{"compound": "NaBa2La5Zn16Al8", "space_group": "P4/mmm", "method": "r2SCAN+rVV10", "mean surface energy of the equilibrium shape [J/m²]": 0.62, "share of the equilibrium shape on its main form of face [%]": 63, "flatness of the equilibrium shape": 3.61, "elongation of the equilibrium shape": 1, "sphericity of the equilibrium shape": 0.71, "formation energy of a 5 nm particle [eV per atom]": -0.263}